Compound & Symmetry & Method & Remark & Result \\
\hline
Sn4W7S14Cl8 & P3 & r2SCAN+rVV10 with independent particles and HSE06's gap & - & polarization anisotropy of the absorption onset 0.03 eV; ε$_{∞}$ (IPA) 7.33; theoretical maximum solar cell efficiency for a film 500 nm thick 15.8 %; α(589 nm) 0.00 per μm \\
SnAlGa4KP6 & P3m1, trigonal & HSE06 hybrid DFT & - & formation energy per atom -0.5 eV atom⁻¹ \\
vanadium monoselenide & #194 & Boltzmann equation in r2SCAN & - & mean relative phonon linewidth at 300 K (r2SCAN) 0.6 % \\
HfZrRuPtSb$_{2}$(201) slab & #25 & r2SCAN meta-GGA & may be polar & surface energy σ 1.8 J m⁻² \\